Calculated properties

1. ordered As0.5P0.5Bi2 (Cm, monoclinic): r2SCAN+D3(BJ) formation enthalpy 0.09 eV per atom
2. ScNbRh4 (F-43m): HSE06 formation enthalpy -0.50 eV per atom
3. cubic pyrochlore Ca2O7Ta2: PBEsol formation enthalpy -3.10 eV per atom
4. NSi (Pnnm, orthorhombic): r2SCAN+D3(BJ) formation enthalpy -1.02 eV per atom
5. Cl4InMgTl (Cm, monoclinic): LDA (remark: doubtful: it includes the strain energy of another functional's geometry) formation enthalpy -1.42 eV per atom
6. S2Sn3Te (P-3m1, trigonal): WC (remark: doubtful: it includes the strain energy of another functional's geometry) formation enthalpy -0.44 eV per atom
7. As2B2BaO7 (R32, rhombohedral): OFR2 (remark: doubtful: it includes the strain energy of another functional's geometry) formation enthalpy -2.15 eV per atom
8. VHfNbC3 (P-3m1): r2SCAN+SOC formation enthalpy -0.76 eV per atom
9. In2SSe2 (Cm, monoclinic): PET-OMAD-S (machine-learned potential) formation enthalpy -0.49 eV per atom
10. stannite Ag2CdGeSe4: PET-MAD-S 1.6 (machine-learned potential) formation enthalpy -0.37 eV per atom
11. Br4I2K2Te (I4/m, tetragonal): PET-OMat-S (machine-learned potential) formation enthalpy -1.08 eV per atom
12. Y3Sc2Al2N7 (I4/mmm): HSE06 formation enthalpy -1.51 eV per atom
13. Ge2LaNi2Ti (P-3m1, trigonal): HSE06 formation enthalpy -0.82 eV per atom
14. BeCd3Se2Te2 (Cmm2, orthorhombic): PBEsol formation enthalpy -0.45 eV per atom
15. Na2PdS2 (Cmc21, orthorhombic): SevenNet-l3i5 (machine-learned potential) formation enthalpy -0.85 eV per atom
16. Co2NiRuSi8 (P4/mmm, tetragonal): HSE06 (remark: doubtful: it includes the strain energy of another functional's geometry) formation enthalpy -0.36 eV per atom
17. MgZr3Pt2AuAl2 (Amm2): PET-OMat-S (machine-learned potential) formation enthalpy -0.82 eV per atom
18. AuCa2Mg (P4/mmm, tetragonal): HSE06 formation enthalpy -0.34 eV per atom
19. ordered Rb0.5Cs0.5YSe2 (P-6m2, hexagonal): vdW-DF3-opt2 (remark: doubtful: it includes the strain energy of another functional's geometry) formation enthalpy -1.81 eV per atom
20. CoGaHfOs (F-43m, cubic): PBEsol formation enthalpy -0.43 eV per atom
21. FNaO4SZn (C2/c, monoclinic): r2SCAN+D3(BJ)-ATM formation enthalpy -1.99 eV per atom
22. BaZn3Ga (I4mm): r2SCAN+D3(BJ) formation enthalpy -0.28 eV per atom
23. Mn6N (P-31m, trigonal): r2SCAN+rVV10 (remark: doubtful: a missing or small moment may come from starting with too little spin, or none) formation enthalpy 0.19 eV per atom
24. SrCaN2H (P-1): HSE06 formation enthalpy -0.49 eV per atom